Formula; System; Theory; Remark; Result
Cu(111) (clean surface); "C atom (bonded to 3 H and C; 2.9 Å above the adsorbate-free surface's top heavy atom) of intact adsorbed AlEt3, surface concentration Γ = 1.14 nm⁻²"; PBEsol ΔSCF on r2SCAN+rVV10 geometries; its lab check passed, but had no case like this; core-level C 1s binding energy (from the Fermi level, calibrated to one measured line) 284.23 eV
H-terminated Si(111) (one H per top-layer Si atom); "C atom (in C5H9O2; bonded to H, O and 2 C) of reacted acetylacetone (enol) (turned into C5H9O2 (with H from the slab, on Si)), surface concentration Γ = 0.87 nm⁻²"; r2SCAN ΔSCF on r2SCAN+rVV10 geometries; other products may be lower; core-level C 1s binding energy (from the vacuum level of the adsorbate-free surface, calibrated to one measured line) 291.06 eV
a-SiO₂ (4.1 OH/nm²); "C atom (in a molecule with no bond to the surface; bonded to H, C and 2 Co) of intact adsorbed dicobalt hexacarbonyl tert-butylacetylene, surface concentration Γ = 0.69 nm⁻²"; PBEsol ΔSCF on r2SCAN+rVV10 geometries; "its lab check passed, but had no case like this; one small patch, and a learned potential made the glass; the surface is metastable, as it has a lower form"; core-level C 1s binding energy (from the vacuum level of the adsorbate-free surface, calibrated to one measured line) 289.73 eV
bare Ru(0001); "C atom (in C2H5; bonded to 2 H and C, and to 3 Ru of the surface; one of 2 alike) of the adsorbed product of the step ZnEt* → Zn* + Et* (earlier: ZnEt2 dissociates at its bond to Et), coverage 0.99 per nm²"; RPBE ΔSCF on r2SCAN+rVV10 geometries; "its lab check passed, but had no case like this; the product may have lower forms"; core-level C 1s binding energy (from the Fermi level, calibrated to one measured line) 284.48 eV